Simulation summary

When Co₄NbTa (F4̄3m) is calculated with r²SCAN, the Drude plasma frequency is 2.96 eV, the root-mean-square Fermi velocity is 2.67 ×10⁵ m/s, the resistivity–mean free path product (ρλ) is 16.5 ×10⁻¹⁶ Ω m² and the transport spin polarization Pt is 16 %.

When ZrPu₃Na₄S₈ (R3̄m) is calculated with r²SCAN, the Drude plasma frequency is 0.80 eV, the root-mean-square Fermi velocity is 1.04 ×10⁵ m/s, the resistivity–mean free path product (ρλ) is 103 ×10⁻¹⁶ Ω m², the lowest Drude plasma frequency is 0.45 eV, the ħω_p (max) is 0.92 eV and the ρ0λ along the best axis is 76.5 ×10⁻¹⁶ Ω m².

We ran r²SCAN on Au₂PdSr₄ (Cm) and found that its Drude plasma frequency is 2.46 eV, its root-mean-square Fermi velocity is 3.66 ×10⁵ m/s, its resistivity–mean free path product (ρλ) is 31.9 ×10⁻¹⁶ Ω m², its lowest Drude plasma frequency is 2.34 eV, its ħω_p (max) is 2.59 eV and its ρ0λ along the best axis is 30.1 ×10⁻¹⁶ Ω m².

When SnGaIn₂Ag (P4/nmm) is calculated with r²SCAN, the Drude plasma frequency is 7.07 eV, the root-mean-square Fermi velocity is 10.7 ×10⁵ m/s, the resistivity–mean free path product (ρλ) is 11.0 ×10⁻¹⁶ Ω m², the lowest Drude plasma frequency is 5.23 eV, the ħω_p (max) is 7.84 eV and the ρ0λ along the best axis is 9.18 ×10⁻¹⁶ Ω m².

We ran r²SCAN on NiCaP₂ (I4̄m2) and found that its Drude plasma frequency is 5.03 eV, its root-mean-square Fermi velocity is 5.62 ×10⁵ m/s, its resistivity–mean free path product (ρλ) is 11.2 ×10⁻¹⁶ Ω m², its lowest Drude plasma frequency is 4.52 eV, its ħω_p (max) is 5.93 eV and its ρ0λ along the best axis is 8.50 ×10⁻¹⁶ Ω m².

We ran r²SCAN+rVV10 on YSb₃ (Pmm2) and found that its Drude plasma frequency is 1.86 eV, its root-mean-square Fermi velocity is 9.43 ×10⁵ m/s, its resistivity–mean free path product (ρλ) is 155 ×10⁻¹⁶ Ω m², its lowest Drude plasma frequency is 0.66 eV, its ħω_p (max) is 3.04 eV and its ρ0λ along the best axis is 66.0 ×10⁻¹⁶ Ω m².

We ran r²SCAN on Pd₂Co₇La₃ (R3̄m) and found that its Drude plasma frequency is 1.65 eV, its root-mean-square Fermi velocity is 2.46 ×10⁵ m/s, its resistivity–mean free path product (ρλ) is 48.0 ×10⁻¹⁶ Ω m², its lowest Drude plasma frequency is 0.77 eV, its ħω_p (max) is 1.94 eV and its ρ0λ along the best axis is 35.5 ×10⁻¹⁶ Ω m².

We ran r²SCAN on MnFeGe (P-62m) and found that its Drude plasma frequency is 3.12 eV, its root-mean-square Fermi velocity is 2.88 ×10⁵ m/s, its resistivity–mean free path product (ρλ) is 21.4 ×10⁻¹⁶ Ω m², its lowest Drude plasma frequency is 2.89 eV, its ħω_p (max) is 3.53 eV and its ρ0λ along the best axis is 14.7 ×10⁻¹⁶ Ω m².

We ran r²SCAN on Ga₃NiY₂ (Cm) and found that its Drude plasma frequency is 3.29 eV, its root-mean-square Fermi velocity is 4.47 ×10⁵ m/s, its resistivity–mean free path product (ρλ) is 21.3 ×10⁻¹⁶ Ω m², its lowest Drude plasma frequency is 2.61 eV, its ħω_p (max) is 3.75 eV and its ρ0λ along the best axis is 17.0 ×10⁻¹⁶ Ω m².

When Ni₁₂NbGe₃ (P4/mmm) is calculated with r²SCAN, the Drude plasma frequency is 2.06 eV, the root-mean-square Fermi velocity is 2.89 ×10⁵ m/s, the resistivity–mean free path product (ρλ) is 34.0 ×10⁻¹⁶ Ω m², the lowest Drude plasma frequency is 1.00 eV, the ħω_p (max) is 2.42 eV and the ρ0λ along the best axis is 24.5 ×10⁻¹⁶ Ω m².

We ran r²SCAN on Au₄Ba₃Ge₂ (C2/m) and found that its Drude plasma frequency is 2.47 eV, its root-mean-square Fermi velocity is 3.40 ×10⁵ m/s, its resistivity–mean free path product (ρλ) is 34.2 ×10⁻¹⁶ Ω m², its lowest Drude plasma frequency is 0.86 eV, its ħω_p (max) is 3.64 eV and its ρ0λ along the best axis is 16.3 ×10⁻¹⁶ Ω m².

When RhFeSbO₆ (P3̄1c) is calculated with r²SCAN+U, the Drude plasma frequency is 1.11 eV, the root-mean-square Fermi velocity is 1.43 ×10⁵ m/s, the resistivity–mean free path product (ρλ) is 60.7 ×10⁻¹⁶ Ω m², the lowest Drude plasma frequency is 0.77 eV, the ħω_p (max) is 1.25 eV and the ρ0λ along the best axis is 50.1 ×10⁻¹⁶ Ω m².